When the loss of one H atom from adsorbed CHCCHCCH to the Ir(100) surface, leaving CHCCHCC* and H* is calculated with harmonic transition-state theory on optB88-vdW//rev-vdW-DF2 (remark: the same calculation in rev-vdW-DF2 missed its lab check on barriers), the lg(k_fwd/s⁻¹) at 200 °C is 3.5, the lg(k_fwd/s⁻¹) at 300 °C is 5.3, the lg(k_fwd/s⁻¹) at 400 °C is 6.5 and the log10 of the reverse rate constant in s⁻¹ at 300 °C, per site at unit coverages is 6.8.

We ran hybrid DFT (HSE06) on the complex formed by an aluminum atom occupying a germanium lattice site and an aluminum atom occupying a germanium lattice site in rutile GeO₂ (charge 0, spin 1, about Cs symmetry, nucleus: Ge with 6 O at 1.83 to 1.97 Å, 1.97 Å from the atom with the most spin) (remark: the isotropic part lacks core polarization) and found that its a_iso(⁷³Ge) is 4.18 MHz and its b(⁷³Ge) (hyperfine tensor with A∥ = a + 2b) is 0.15 MHz.

When H interstitial near the o-HfO₂(100)/a-SiO₂ interface (3.5 Å into the orthorhombic HfO2 from interface 1, bonded to 1 O at charge +1, bonded to 3 Hf at charge -1, Fermi level at the VBM of orthorhombic HfO2, against H2 molecules) is calculated with hybrid DFT (HSE06) (remark: one site in one model; the H stays a proton, with its electrons on the stack's own atoms; not checked against measurements), the formation energy (q = 0) is 2.83 eV.

We ran rev-vdW-DF2 on the band of the free N-H stretch of hydrogen-bonded NH2 bonded to Si (one mode per cell) at the reacting site after the step N-HfCl2(NH2)* + NH3 → N-HfCl(NH2)2* + HCl (earlier: HfCl4 binds at N-H and loses Cl as HCl, then NH3 replaces the grafted group's Cl with NH2, releasing HCl) on β-Si3N4(0001) with 6.0 NH2 and 6.0 NH per nm² (1.5 nm² cell) (remark: the product may have lower forms) and found that its average bond length for the stretching mode is 1.022 Å.